Computed values

low-cristobalite SiO2(101) with 4.9 single silanol groups per square nanometre, reaction O-SiMe3* + SiH2Cl2 → O-SiH2Cl* + SiMe3Cl (inhibitor's displacement; following O-H* + SiMe3(NMe2) → O-SiMe3* + HNMe2; the grafted Si is bonded to one O of the surface), 1.63 nm² surface cell by ωB97M-V//r²SCAN+rVV10 with a CCSD(T) cluster correction (remark: not checked against measurements) => energy of adsorption before reaction, with negative values for bound states -0.47 eV
H-covered Si(001)-2×1, reaction Ge2H6(g) + H* → GeH3* + GeH4(g) (exchange with a surface group; the molecule's Ge atom gives one of its own H atoms to the leaving group, and takes the surface's) at a surface Si atom, 2.36 nm² cell by RPBE//r²SCAN+rVV10 (remark: not checked against measurements) => energy of adsorption before reaction, with negative values for bound states 0.38 eV, reaction energy from separated reactants to separated products 0.03 eV, reaction energy excluding product desorption (separated reactants to adsorbed products) 0.16 eV, desorption energy of the gaseous product -0.12 eV